Na<sub>2</sub>SiMoN<sub>4</sub> (space group I-4), biaxial ε<sub>∥</sub> = +1.5%, (001) plane; HISS; computed E<sub>gap</sub> 4.1 eV
ordered HfS<sub>1.5</sub>Se<sub>0.5</sub> (space group C2/m); HSE06+D3(BJ); computed E<sub>gap</sub> 1.3 eV
Li<sub>2</sub>SiWO<sub>6</sub> (space group R3); TASK; computed E<sub>gap</sub> 4.1 eV
Zr<sub>4</sub>IrPdP<sub>2</sub> (space group Pm); SCAN; computed E<sub>gap</sub> 0.0 eV
orthorhombic Ta<sub>3</sub>N<sub>5</sub>, uniaxial strain ε = +3% along [001]; DFT-HSE06; computed E<sub>gap</sub> 2.1 eV
Fe<sub>2</sub>Co<sub>2</sub>Ni<sub>5</sub> (space group C2/m); DFT-r2SCAN; computed E<sub>gap</sub> 0.0 eV
LuPdAl (space group Pnma), uniaxial strain ε = -1.5% along [001]; HISS; computed E<sub>gap</sub> 0.0 eV
CdIn<sub>4</sub>Se<sub>7</sub> (space group C2/c), using the CdGa<sub>4</sub>Se<sub>7</sub> cell parameters; r2SCANh; computed E<sub>gap</sub> 1.5 eV
cubic perovskite BaSiO<sub>3</sub>; DFT-HSE06 (remark: doubtful: two programs disagree under PBEsol); computed E<sub>gap</sub> 3.3 eV
Y<sub>2</sub>Ga<sub>2</sub>Ge<sub>2</sub>N (space group I4/mmm); DFT (LDA); computed E<sub>gap</sub> 0.0 eV
Ag2CdSiS3Te (space group Cm), +2.4% biaxial strain in the (001) plane; DFT-HSE06; computed E<sub>gap</sub> 1.5 eV
SnSTe (space group Cm); HSEsol; computed E<sub>gap</sub> 0.0 eV
Y2FeAu (space group P4/mmm), +1.5% biaxial strain in the (001) plane; PBEsol+DMFT; computed E<sub>gap</sub> 0.0 eV
BaAg<sub>2</sub>MnS<sub>4</sub> (space group I222), shear strain of +1.5% between the [001] and [100] directions; PBEsol+DMFT; computed E<sub>gap</sub> 0.0 eV
Sc4PAsBi2 (space group P2/m), -3% biaxial strain in the (010) plane, other dimensions held; r2SCAN+rVV10; computed E<sub>gap</sub> 0.0 eV
Mn<sub>3</sub>Fe<sub>2</sub>Pd (space group P3m1), using the Mn<sub>3</sub>Fe<sub>2</sub>Ni cell parameters; DFT-r2SCAN; computed E<sub>gap</sub> 0.0 eV